First-principles data

When the (0001) surface of Hf3C (R-3m) is calculated with r²SCAN, the surface energy is 1.90 J/m².

We ran r²SCAN+rVV10 on rhombohedral Ga2(SeO4)3 (#148) and found that its density-of-states mass of the electrons is 0.51 mₑ, its density-of-states mass of the holes is 14.00 mₑ, its electrons' least distance to the next band, among the states near their edge is 1.72 eV, its electron mass in the lightest direction is 0.52 mₑ, its electron mass in the heaviest direction is 0.53 mₑ and its distance from the electrons' edge to the other spin's is 0.00 eV.

We ran r²SCAN on cubic ScMgPd2 (#225) and found that its volume is 16.9 Å³ per atom.

When rhombohedral HfTa2Nb2W12Os2 (#166) is calculated with r²SCAN, the calculated band gap is 0.00 eV.